DFT results

We ran r2SCAN+rVV10 with HSE06 band edges on Ba2SnO4(001) (I4/mmm) contacted by TiAl3(001) (I4/mmm) (remark: this method failed a lab check: a barrier's change between two metals on one substrate) and found that its electron barrier is 0.601 eV and its hole barrier is 3.82 eV. We ran r2SCAN+rVV10 with HSE06 band edges on CdS(110) (F-43m) contacted by DyH2(110) (Fm-3m) (remark: this method failed a lab check: a barrier's change between two metals on one substrate; 4f levels left out) and found that its electron barrier is 0.218 eV and its hole barrier is 1.89 eV. We ran r2SCAN+rVV10 with HSE06 band edges on the Cd(10-10)/1L-PtSe2 junction (remark: this method failed a lab check: a barrier's change between two contacts, against spectra) and found that its electron barrier is 0.714 eV and its hole barrier is 1.03 eV. When InGaP2(001) contacted by NbSi2 is calculated with r2SCAN with HSE06 band edges (remark: this method failed a lab check: a barrier's change between two contacts on one III–V crystal; this method failed a lab check: a barrier's change between two nitrides or other such compounds on Si or Ge), the electron barrier is 0.775 eV and the hole barrier is 0.959 eV. We ran r2SCAN+rVV10 with HSE06 band edges on LuNiSb(110) (F-43m) contacted by TiN(100) (Fm-3m) (remark: this method failed a lab check: a barrier's change between two metals on one substrate) and found that its electron barrier is 0.413 eV and its hole barrier is -0.0687 eV. When MoS2(0001) (R3m) contacted by Y3Ge4(001) (Cmcm) is calculated with r2SCAN+rVV10 with HSE06 band edges (remark: this method failed a lab check: a barrier's change between two metals on one substrate), the electron barrier is 0.336 eV and the hole barrier is 1.07 eV. We ran r2SCAN+rVV10 with HSE06 band edges on Fm-3m Co2FeAl(100) on Fd-3m ZnGa2O4(100) (remark: this method failed a lab check: a barrier's change between two metals on one substrate) and found that its electron barrier is 1.14 eV and its hole barrier is 3.28 eV. We ran r2SCAN+rVV10 with HSE06 band edges on Pm-3m RuAl(111) on P63/mmc Na3As(0001) (remark: this method failed a lab check: a barrier's change between two metals on one substrate) and found that its electron barrier is -0.451 eV and its hole barrier is 1.17 eV. When Si(001) contacted by YSi is calculated with r2SCAN with HSE06 band edges, the electron barrier is 0.331 eV and the hole barrier is 0.788 eV. When the Pd(111)/1L-WSSe (S side down) junction is calculated with r2SCAN+rVV10 with HSE06 band edges (remark: this method failed a lab check: a barrier's change between two contacts, against spectra), the electron barrier is 0.879 eV and the hole barrier is 1.05 eV. When Pm-3m LuMg(100) on P21/c La2Si2O7(011) is calculated with r2SCAN+rVV10 with HSE06 band edges (remark: this method failed a lab check: a barrier's change between two metals on one substrate), the electron barrier is 1.69 eV and the hole barrier is 5.26 eV. When SiO2(100) (P4_32_12) contacted by Ag(111) (Fm-3m) is calculated with r2SCAN+rVV10 with HSE06 band edges (remark: this method failed a lab check: a barrier's change between two metals on one substrate), the electron barrier is 4.20 eV and the hole barrier is 3.39 eV. In the lab, Ag on SiO2 (amorphous) shows a Schottky barrier for electrons of 4.2 eV (film, relative to Al barrier set at 3.2 eV, MOS flat-band voltage). When Cu2WS4(001) (I-42m) contacted by V(110) (Im-3m) is calculated with r2SCAN+rVV10 with HSE06 band edges (remark: this method failed a lab check: a barrier's change between two metals on one substrate), the electron barrier is 1.20 eV and the hole barrier is 1.10 eV. When HfS3(001) (P2_1/m) contacted by NiS(10-11) (R3m) is calculated with r2SCAN+rVV10 with HSE06 band edges (remark: this method failed a lab check: a barrier's change between two metals on one substrate), the electron barrier is 0.207 eV and the hole barrier is 1.73 eV. When the Mo(110)/1L-GaS junction is calculated with r2SCAN+rVV10 with HSE06 band edges (remark: this method failed a lab check: a barrier's change between two contacts, against spectra), the electron barrier is 0.849 eV and the hole barrier is 2.43 eV. We ran r2SCAN+rVV10 with HSE06 band edges on NaYS2(10-14) (R-3m) contacted by MoSi2(110) (I4/mmm), fit 2 (remark: this method failed a lab check: a barrier's change between two metals on one substrate) and found that its electron barrier is 1.03 eV and its hole barrier is 2.15 eV. We ran r2SCAN+rVV10 with HSE06 band edges on Fm-3m Pt(100) on F-43m TaRuSb(100) (remark: this method failed a lab check: a barrier's change between two metals on one substrate) and found that its electron barrier is 0.532 eV and its hole barrier is 0.715 eV. When YScO3(100) (Pnma) contacted by LuS(100) (Fm-3m) is calculated with r2SCAN+rVV10 with HSE06 band edges (remark: this method failed a lab check: a barrier's change between two metals on one substrate), the electron barrier is 1.80 eV and the hole barrier is 4.50 eV. We ran r2SCAN+rVV10 with HSE06 band edges on AgYTe2(100) (P-42_1m) contacted by Pt(111) (Fm-3m), fit 3 (remark: this method failed a lab check: a barrier's change between two metals on one substrate) and found that its electron barrier is 0.962 eV and its hole barrier is 0.475 eV. When CaSnO3(001) (Pnma) contacted by YPt3(110) (Pm-3m), fit 2 is calculated with r2SCAN+rVV10 with HSE06 band edges (remark: this method failed a lab check: a barrier's change between two metals on one substrate), the electron barrier is 0.852 eV and the hole barrier is 3.36 eV. We ran r2SCAN with hybrid band edges on a film of Hf2La2O7 on 4H-SiC (remark: a learned potential made the glass; this method failed a lab check: barrier for electrons) and found that its electron barrier is 0.593 eV. We ran r2SCAN+rVV10 with HSE06 band edges on CuAlO2(01-12) (R-3m) contacted by Ti3Al(10-10) (P6_3/mmc) (remark: this method failed a lab check: a barrier's change between two metals on one substrate) and found that its electron barrier is 1.51 eV and its hole barrier is 1.99 eV. When ScTaO4(010) (P2/c) contacted by C(0001) (P6_3/mmc) is calculated with r2SCAN+rVV10 with HSE06 band edges (remark: this method failed a lab check: a barrier's change between two metals on one substrate), the electron barrier is 2.33 eV and the hole barrier is 3.46 eV. When CuAlSe2(110) (I-42d) contacted by Pt(110) (Fm-3m) is calculated with r2SCAN+rVV10 with HSE06 band edges (remark: this method failed a lab check: a barrier's change between two metals on one substrate), the electron barrier is 1.32 eV and the hole barrier is 0.988 eV. We ran r2SCAN+rVV10 with HSE06 band edges on the Pd(111)–X2 oxyorthosilicate-structured Y2SiO5(001) interface and found that its electron barrier is 3.97 eV. We ran r2SCAN+rVV10 with HSE06 band edges on NiPS3(001) (C2/m) contacted by Ag(111) (Fm-3m) (remark: this method failed a lab check: a barrier's change between two metals on one substrate) and found that its electron barrier is 0.961 eV and its hole barrier is 2.03 eV. When In2O3(100) (Ia-3) contacted by Pt(100) (Fm-3m) is calculated with r2SCAN+rVV10 with HSE06 band edges (remark: this method failed a lab check: a barrier's change between two metals on one substrate), the electron barrier is 0.103 eV and the hole barrier is 2.50 eV. When the Ir(111)–valentinite-structured Sb2O3(100) interface is calculated with r2SCAN+rVV10 with HSE06 band edges, the electron barrier is 1.44 eV. When SnNb2O6(001) (C2/c) contacted by Nb(110) (Im-3m) is calculated with r2SCAN+rVV10 with HSE06 band edges (remark: this method failed a lab check: a barrier's change between two metals on one substrate), the electron barrier is 0.414 eV and the hole barrier is 2.07 eV. When GaP(110) (F-43m) contacted by TiSi(001) (Pnma) is calculated with r2SCAN+rVV10 with HSE06 band edges (remark: this method failed a lab check: a barrier's change between two metals on one substrate), the electron barrier is 1.28 eV and the hole barrier is 0.935 eV. We ran r2SCAN+rVV10 with HSE06 band edges on InGaAs2(112) (P-4m2) [zincblende (110)] contacted by Nb(110) (Im-3m) (remark: this method failed a lab check: a barrier's change between two metals on one substrate) and found that its electron barrier is -0.140 eV and its hole barrier is 0.699 eV. We ran r2SCAN+rVV10 with HSE06 band edges on Fm-3m Ag(100) on P42/mnm SnO2(110) (remark: this method failed a lab check: a barrier's change between two metals on one substrate) and found that its electron barrier is -0.230 eV and its hole barrier is 3.08 eV. As measured, Ag on SnO2 has a Schottky barrier for electrons of 0.65 eV (298 K, photoresponse).